- rocksalt SnS, free holes: r2SCAN + SOC (remark: The undoped crystal's own electrons and holes change the coefficient by 10 μV/K or more up to 10¹⁹ per cm³ at 300 K, up to 10²⁰ at 600 K and up to 10²⁰ at 900 K, and the second set's often at heavier doping and lower temperature too. Those values, of which some even have their sign reversed, hang on the gap, and on giving electrons and holes the same relaxation time. r2SCAN usually makes a gap too narrow. HSE06 gives these bands a gap of 0.15 eV) (PF/τ)_max (300 K) 17 ×10¹⁰ W/(m K² s), (PF/τ)_max (600 K) 53 ×10¹⁰ W/(m K² s), (PF/τ)_max (900 K) 100 ×10¹⁰ W/(m K² s)